DFT results

## WMo3S8 [Pmm2], neutral Mo vacancy (site 3 of 3), 24-atom cell
vdW-DF results
remark: doubtful: the moment doesn't fit the electron count, so bands are partly filled on this k-mesh
net spin moment of the cell: 1.843 μB
largest spin moment on one atom: 0.269 μB

## Mg3Zn2O5 [R-3m], copper incorporated on the magnesium sublattice (site 2 of 2), 1-in-12 replacement
DFT-r2SCAN results
net spin moment of the cell: 1 μB
largest spin moment on one atom: 0.643 μB

## CaCl2-type TiO2 [Pnnm], H substituting for O, under -1.5% of biaxial strain in the (100) plane, 3.12% H
DFT (LDA) results
remark: doubtful
net spin moment of the cell: 0.392 μB
largest spin moment on one atom: 0.113 μB

## LiScBi2O7 [C2], nitrogen incorporated on the oxygen sublattice (site 3 of 4), 14.3% N substitution
WC results
net spin moment of the cell: 1 μB
largest spin moment on one atom: 0.853 μB

## zinc-blende beryllium selenide [F-43m], neutral lithium at an interstitial site, supercell size: 32 atoms
PBEsol+D3 results
remark: doubtful: the moment doesn't fit the electron count, so bands are partly filled on this k-mesh
net spin moment of the cell: 0.574 μB
largest spin moment on one atom: 0.005 μB

## α-silicon nitride, carbon incorporated on the nitrogen sublattice (site 1 of 4), 1-in-16 replacement
DFT-PBE results
net spin moment of the cell: 0.999 μB
largest spin moment on one atom: 0.361 μB

## Ga5AlN6 [R3], iron incorporated on the gallium sublattice (site 1 of 3), 10% Fe substitution
MS2 results
net spin moment of the cell: 5 μB
largest spin moment on one atom: 3.885 μB

## Ga2SeS, neutral gallium vacancy (next to 1 Ga and 3 Se) in a sheet, supercell size: 36 atoms
DFT-PBEsol results
remark: doubtful
net spin moment of the cell: 0.494 μB
largest spin moment on one atom: 0.020 μB

## InGa7Se8 [P3m1], neutral H interstitial, 48-atom cell
PBE+D3(BJ) results
remark: doubtful
net spin moment of the cell: 0.121 μB
largest spin moment on one atom: 0.007 μB

## Al2GaNP2 [P3m1], germanium incorporated on the gallium sublattice, 1-in-4 replacement
DFT-PBE results
remark: doubtful
net spin moment of the cell: 0.099 μB
largest spin moment on one atom: 0.021 μB

## NaZnAs [P4/nmm], neutral arsenic vacancy, supercell size: 24 atoms
DFT-r2SCAN results
remark: doubtful
net spin moment of the cell: 0.481 μB
largest spin moment on one atom: 0.030 μB

## LaSi2TaO8 [I-4m2], neutral lanthanum vacancy, supercell size: 48 atoms
vdW-DF-cx results
net spin moment of the cell: 2.979 μB
largest spin moment on one atom: 0.256 μB

## nickel monoxide [R-3m], neutral fluorine at an interstitial site, supercell size: 28 atoms
PW91 results
net spin moment of the cell: 1 μB
largest spin moment on one atom: 1.357 μB

## InAlSb2 [Cm], neutral antimony vacancy (site 2 of 6), supercell size: 36 atoms
DFT-HSE06 results
net spin moment of the cell: 1 μB
largest spin moment on one atom: 0.051 μB

## monoclinic ZrO2 [P21/c], Cl substituting for O (4-fold site), 1 in 16
DFT-PBEsol results
net spin moment of the cell: 0.999 μB
largest spin moment on one atom: 0.249 μB

## cobalt aluminum oxide spinel, neutral oxygen vacancy, supercell size: 28 atoms
DFT-PBE results
net spin moment of the cell: 0.000 μB
largest spin moment on one atom: 2.558 μB

## GaAl3N4 [P3m1], iron incorporated on the gallium sublattice, 1-in-4 replacement
DFT-PBEsol results
net spin moment of the cell: 5.002 μB
largest spin moment on one atom: 3.726 μB

## rutile cobalt difluoride, bismuth incorporated on the cobalt sublattice, 1-in-8 replacement
DFT-PBEsol results
remark: doubtful: the moment doesn't fit the electron count, so bands are partly filled on this k-mesh
net spin moment of the cell: 2.722 μB
largest spin moment on one atom: 2.483 μB

## GeSi5N8 [Pm], indium incorporated on the silicon sublattice (site 1 of 5), 1-in-10 replacement
DFT (LDA) results
remark: doubtful
net spin moment of the cell: 0.328 μB
largest spin moment on one atom: 0.093 μB

## lead dichloride, tellurium incorporated on the chlorine sublattice in a sheet, 12.5% Te substitution
LAK results
net spin moment of the cell: 1 μB
largest spin moment on one atom: 0.381 μB

## Mg2ZnO3 [C2/m], neutral Zn vacancy, 36-atom cell
DFT-PBE results
net spin moment of the cell: 2 μB
largest spin moment on one atom: 0.150 μB

## In2Ga3AlN6 [P3m1], carbon incorporated on the nitrogen sublattice (site 6 of 6), 1-in-24 replacement
DFT-r2SCAN results
remark: doubtful: the moment doesn't fit the electron count, so bands are partly filled on this k-mesh
net spin moment of the cell: 0.625 μB
largest spin moment on one atom: 0.198 μB

## NaFeO2 [C2/m], Ag substituting for Na, 1 in 8
DFT-r2SCAN results
net spin moment of the cell: 0.001 μB
largest spin moment on one atom: 4.081 μB

## SnMgO2 [P21/m], gallium incorporated on the tin sublattice, 1-in-8 replacement
DFT-PBEsol results
net spin moment of the cell: 1 μB
largest spin moment on one atom: 0.081 μB